Formula & Space group & System & Functional & Remark & Result \\
\hline
La2MgNiO6 & No. 148 & Ni vacancy (V_Ni), growth conditions giving the lowest defect formation energy & r2SCAN with HSE06 band edges & further charges may be stable & defect formation energy of the -4 charge state for EF at the valence band edge 12.38 eV \\
lanthanum diantimonide (LaSb2) & No. 64 & (101)-oriented surface, La-terminated, with Sb beneath & r2SCAN+rVV10 & - & surface energy per unit area 0.79 J/m^2 \\
2H-moly disulfide & No. 194 & C–O defect pair (C_S–O_S) & r2SCAN & C_S–O_S(0) has its parts in two layers & pair binding energy for C_S (q = 0) + O_S (q = 0) ⇌ (C_S–O_S) (q = 0) (energy cost of separating the pair) 0.01 eV \\
Mg3HgO4 & No. 65 & substitutional Li impurity at the Hg site (Li_Hg) & r2SCAN with HSE06 band edges & further charges may be stable; Its formation energy is below zero at every Fermi level, so either the crystal takes up this defect in bulk, or a competing phase that would limit it isn't listed & acceptor ionization energy (-1/0) 0.64 eV; (-1/0) acceptor level below the conduction band 1.51 eV \\
Fe5Al8 & I-43m & dilute Mn solute & r2SCAN & it replaces Fe; with a chemical potential of -0.25 eV for the replaced atom & impurity solution energy relative to its pure element -0.52 eV \\
MgCu2-type SrAl2 & Fd-3m & (111) surface, ending in half a plane of Al over Sr & r2SCAN & - & mean tensile surface stress (τ11 + τ22)/2 0.9 N/m \\
(0001)-oriented Ba4PtCuZn2 surface & No. 187 & Ba-terminated, with CuZn beneath and, on the other side, Ba-terminated, with PtZn beneath & r2SCAN+rVV10 & - & mean specific surface energy 0.27 J/m^2; cleavage energy Ecl 34.1 meV/Å²; average isotropic surface stress (positive = tensile) 0.0 N/m \\
Zn2BeO3 & No. 44 & substitutional N impurity at the O site (N_O), Wyckoff position 4d (0, 0.15, 0.21) & r2SCAN with HSE06 band edges & - & number of singly occupied orbitals in the +2 charge state 1; number of singly occupied orbitals in the +1 charge state 0.00; number of singly occupied orbitals in the 0 charge state 1; number of singly occupied orbitals in the -1 charge state 0.00 \\
γ-orthorhombic elemental boron & - & H interstitial (H_i), growth conditions giving the lowest defect formation energy & r2SCAN with HSE06 band edges & - & defect formation energy of the +1 charge state for EF at the valence band edge 0.71 eV; defect formation energy of the 0 charge state for EF at the valence band edge 2.88 eV; defect formation energy of the -1 charge state for EF at the valence band edge 5.06 eV \\
MgMnSi2O6 & C2/c & (010) surface, ending in MgO2 over MnO2 & r2SCAN+U & - & surface energy per unit area 1.08 J/m^2 \\
VRh2Zn & Pmmm & (011) surface, ending in 2 Rh over VZn & r2SCAN & - & surface relaxation Δz of the outer Rh atoms (relative to the slab center, outward positive) -0.17 Å \\
BaO2 & C2/c & Ba vacancy & r2SCAN with HSE06 band edges & further charges may be stable & (-2/-1) double acceptor level above the valence band 1.20 eV; (-2/-1) double acceptor level below the conduction band 3.79 eV \\